Crystal	Case	Functional	Remark	Ground-state IAO charge of Cl [e]
amorphous InGaZnO4 capped with amorphous SiO2 (model no. 2)	added Cl atom (bonded to 2 Zn at 2.22 to 2.33 Å and 1 In at 2.61 Å; 0.7 Å into the amorphous InGaZnO4 from the interface) at an O vacancy with added 2 Cl (charge 0; 1.9 Å into the amorphous InGaZnO4 from the interface) in a stack	HSE	one small model of the interface; includes a wider rearrangement of the stack	-0.43